Computed values

formula & symmetry & case & functional & CBM depth below vacuum [eV] \\
\hline
Ga7BN8 & Cm & (010) surface, ending in Ga3BN4 over N, from the bulk band edges & HSE06 & 3.0 \\
Mg3ZnO4 & Cm, #8 & (010) face, Mg3ZnO4-terminated, with Mg3ZnO4 beneath, from the bulk band edges & HSE06 & 2.3 \\
Sr2CoTaO6 & Fm-3m, #225 & (100) face, Sr2O2-terminated, with CoTaO4 beneath, from the bulk band edges & HSE06 & 0.9 \\
vacancy-ordered double perovskite cesium hexachlorostannate & - & (331) face, terminated by 2 Cl, with CsCl beneath, from the bulk band edges & HSE06 & 4.2 \\
FeAuF6 & R-3, #148 & (11-20) face, F-terminated, with F and F beneath, from the bulk band edges & r2SCAN+U & 7.7 \\
Ba2YAlO5 & P21/c, #14 & (10-1) face, terminated by half a plane of Ba, with Ba, O, O, YO2, Al2O2, YO2, O, O, Ba and 2 Ba beneath, from the bulk band edges & r2SCAN & -1.1 \\
C14H9CuNO5 & P21, #4 & (100) face, terminated by H (out of C3H3), with H (out of CH), 2 C (out of C3H2), H, CH2 (out of C3H2), N, C, C (out of CH), C3H2 (out of C3H3) and C beneath, from the bulk band edges & r2SCAN+rVV10 & 2.5 \\
Gd11Y5O24 & C2 & (001) surface, ending in GdO2 over O, 2 Y, O, GdO2, GdO3 and GdY, from the bulk band edges & r2SCAN & 0.9 \\